Simulation summary

| formula | symmetry | case | functional | remark | Fermi contact term for ⁶⁹Ga [MHz] | axial hyperfine coupling constant b of ⁶⁹Ga (with A∥ = a + 2b) [MHz] |
|---|---|---|---|---|---|---|
| InGaZnO4 | P2/m | vacancy of In next to interstitial H, Ga and Zn ordered in rows, charge -1, spin 1/2, on the In site with 6 O at a mean 2.19 Å, about Cs symmetry, nucleus: Ga with 5 O at 1.87 to 2.17 Å, 4.8 Å from the atom with the most spin, mean of 2 alike | r2SCAN on HSE06 geometries | the isotropic part lacks core polarization; in a test radical the isotropic part was over 25% off the all-electron value | -7.92 | 0.31 |